Calculated properties

MoOF4* → MoOF3* + F* on Mo(110) already carrying 14.3 × 10¹⁴ Al adatoms/cm² (lateral cell area: 1.12 nm²) was studied in RPBE//rev-vdW-DF2 (remark: an adsorbed state may be short-lived; it may split as it lands), where its activation energy (Ea) relative to the adsorbed reactant state equals 0.11 eV. Within RPBE//rev-vdW-DF2, the reaction Ru(C2H5)Cp(CO)2* → Ru(C2H5)Cp(CO)* + CO* on Ru(10-15) precovered with 1.8 (Cp) per nm² (lateral cell area: 1.69 nm²) is found to have an activation energy (Ea) relative to the adsorbed reactant state of 0.08 eV and a transition-state energy referenced to the vapour-phase reactant of -0.46 eV. Within r²SCAN+rVV10//rev-vdW-DF2, the reaction HCOOH* → HCOO* + H* on Rh(211) precovered with 1.7 (EtCp) per nm² (1.78 nm² cell) (remark: the same calculation in rev-vdW-DF2 missed its lab check on clean surfaces' barriers; the slab's lower magnetic state isn't used) is found to have an activation energy (Ea) relative to the adsorbed reactant state of 0.25 eV and an Ea,rev (from separately adsorbed products) of 1.28 eV.